Simulation summary

## W4MoO12 [I4/mmm], neutral O interstitial, 34-atom cell
LDA results
electronic DOS in a window of about ±0.4 eV centered on the Fermi energy: 0.374 states/eV per atom
spin polarization ratio near the Fermi energy: -8.81 %
largest single-site spin moment (m_max): 1.131 μ_B

## MgPdNiO4 [Imma], Ir substituting for Pd, 1 in 4
BLYP results
electronic DOS in a window of about ±0.4 eV centered on the Fermi energy: 0.337 states/eV per atom
spin polarization ratio near the Fermi energy: 33.07 %
total magnetic moment per cell: 6.685 μ_B
largest single-site spin moment (m_max): 1.398 μ_B

## hexagonal Ni3Sn, Be at the Sn position (Be_Sn), 1 of 6 replaced
r2SCAN+SOC results
electronic DOS in a window of about ±0.4 eV centered on the Fermi energy: 0.955 states/eV per atom

## ordered La2Br2.5Cl0.5 [#12], neutral La vacancy (V_La) (next to 4 Br and 2 Cl), 30-atom supercell
r²SCAN results
electronic DOS in a window of about ±0.4 eV centered on the Fermi energy: 0.416 states/eV per atom

## MgRuAs [Pnma], neutral N interstitial, 24-atom cell
HSE06 results
electronic DOS in a window of about ±0.4 eV centered on the Fermi energy: 0.296 states/eV per atom

## IrRh [P4/mmm], neutral Rh vacancy, 32-atom cell
r²SCAN results
electronic DOS in a window of about ±0.4 eV centered on the Fermi energy: 1.153 states/eV per atom

## Au1 Ga1 [#62]
GAM results
electronic DOS in a window of about ±0.4 eV centered on the Fermi energy: 0.275 states/eV per atom

## Ca3 Pt7 Zn2 [#12], neutral Zn vacancy (V_Zn), 36-atom supercell
HSE06 results
electronic DOS in a window of about ±0.4 eV centered on the Fermi energy: 0.394 states/eV per atom

## C2 N4 Ta3 W3 [#156], vanadium at the W position (site 2 of 3), 8.33% V doping
r²SCAN results
electronic DOS in a window of about ±0.4 eV centered on the Fermi energy: 0.131 states/eV per atom

## Au3 Nb13 [#47], neutral C in an interstitial position (C_i), 32-atom supercell
LDA results
electronic DOS in a window of about ±0.4 eV centered on the Fermi energy: 0.977 states/eV per atom

## Ba6 N1 Na16 [#229], neutral H in an interstitial position (H_i), 46-atom supercell
vdW-DF-cx results
electronic DOS in a window of about ±0.4 eV centered on the Fermi energy: 0.710 states/eV per atom

## Cu1 Er1 Si1 [#194], neutral Si on the Cu site (Si_Cu), 24-atom supercell
HSE06 results
remark: doubtful: the cells may be in different spin or electronic states, so their differences needn't come from the stated change
electronic DOS in a window of about ±0.4 eV centered on the Fermi energy: 0.328 states/eV per atom
spin polarization ratio near the Fermi energy: 7.59 %
total magnetic moment per cell: 24.45 μ_B
largest single-site spin moment (m_max): 3.036 μ_B

## ordered CdS0.2Te0.4Se0.4 [#12]
r²SCAN results
electronic DOS in a window of about ±0.4 eV centered on the Fermi energy: 0.246 states/eV per atom

## Ga2 La1 Rh3 [#191], Ba at the La position (Ba_La), 1 of 6 replaced
PBEsol results
electronic DOS in a window of about ±0.4 eV centered on the Fermi energy: 0.504 states/eV per atom

## Al2 Cu1 Se4 [#121]
r²SCAN results
electronic DOS in a window of about ±0.4 eV centered on the Fermi energy: 0.510 states/eV per atom

## Pt1 Sm1 Sn1 [#189]
r²SCAN results
electronic DOS in a window of about ±0.4 eV centered on the Fermi energy: 1.054 states/eV per atom
spin polarization ratio near the Fermi energy: 63.03 %
largest single-site spin moment (m_max): 5.493 μ_B

## Ge14 Mn1 Ti19 [#149]
optPBE-vdW results
electronic DOS in a window of about ±0.4 eV centered on the Fermi energy: 0.749 states/eV per atom
spin polarization ratio near the Fermi energy: 2.18 %
largest single-site spin moment (m_max): 2.148 μ_B

## Ga2 Mn1 Pd3 [#123]
PBEsol results
electronic DOS in a window of about ±0.4 eV centered on the Fermi energy: 0.465 states/eV per atom
spin polarization ratio near the Fermi energy: -16.18 %
largest single-site spin moment (m_max): 3.890 μ_B

## C5 Nb2 Ta2 [#8]
PBEsol+SOC results
electronic DOS in a window of about ±0.4 eV centered on the Fermi energy: 0.388 states/eV per atom

## Zr5NiSb3 [P63/mcm]
HISS results
remark: doubtful: the cells may be in different spin or electronic states, so their differences needn't come from the stated change
electronic DOS in a window of about ±0.4 eV centered on the Fermi energy: 0.455 states/eV per atom

## L12 TiPt3 [Pm-3m], Ir substituting for Ti, 1 in 8
HSE12 results
remark: doubtful
electronic DOS in a window of about ±0.4 eV centered on the Fermi energy: 0.339 states/eV per atom

## La1 Rh1 Sn3 [#107], neutral B in an interstitial position (B_i), 25-atom supercell
HSE06 results
electronic DOS in a window of about ±0.4 eV centered on the Fermi energy: 0.316 states/eV per atom

## Zr6CN3 [C2]
PBEsol results
electronic DOS in a window of about ±0.4 eV centered on the Fermi energy: 0.403 states/eV per atom
shear modulus (VRH average): 120.1 GPa
Young's modulus (Voigt–Reuss–Hill average): 296.9 GPa
maximum phonon frequency at Γ (simulation cell): 594.2 cm-1
alloy formation enthalpy from the Immm parent compounds Zr3N2 and Zr3C2: -18.13 meV atom⁻¹
Poisson's ratio from the Hill-averaged bulk and shear moduli: 0.236

## Al2 Cu3 Pt2 [#160], neutral Al vacancy (V_Al) (next to 6 Al, 3 Cu and 3 Pt), 28-atom supercell
r2SCAN+D3(BJ)-ATM results
electronic DOS in a window of about ±0.4 eV centered on the Fermi energy: 0.423 states/eV per atom

## Ir1 Ni3 Sn4 Sr2 [#115]
r²SCAN results
electronic DOS in a window of about ±0.4 eV centered on the Fermi energy: 0.584 states/eV per atom

## Ga1 N1 Zr3 [#63], O at the N position (O_N), 1 of 6 replaced
HSE06 results
electronic DOS in a window of about ±0.4 eV centered on the Fermi energy: 0.406 states/eV per atom

## ordered In3Se1.5S2.5 [#160], Al at the In position (Al_In) (next to 4 S), 1 of 12 replaced
PBEsol results
electronic DOS in a window of about ±0.4 eV centered on the Fermi energy: 0.236 states/eV per atom

## PdS [P-3m1], neutral S vacancy, under +2% of biaxial strain in the (0001) plane, 36-atom cell
TPSS results
electronic DOS in a window of about ±0.4 eV centered on the Fermi energy: 0.570 states/eV per atom

## Hf6 N7 Zr1 [#12], neutral H in an interstitial position (H_i), 42-atom supercell
PBEsol results
remark: doubtful: it relaxed to a cell whose proportions differ from the given one's by over 8%
electronic DOS in a window of about ±0.4 eV centered on the Fermi energy: 0.297 states/eV per atom

## orthorhombic RuB2, In at the Ru position (In_Ru), 1 of 8 replaced
LDA results
electronic DOS in a window of about ±0.4 eV centered on the Fermi energy: 0.305 states/eV per atom

## In5GaTe4Se2 [P3m1]
HSE06 results
electronic DOS in a window of about ±0.4 eV centered on the Fermi energy: 0.358 states/eV per atom

## Fe3Co5 [R-3m]
r²SCAN results
electronic DOS in a window of about ±0.4 eV centered on the Fermi energy: 0.663 states/eV per atom
spin polarization ratio near the Fermi energy: -59.48 %
largest single-site spin moment (m_max): 3.063 μ_B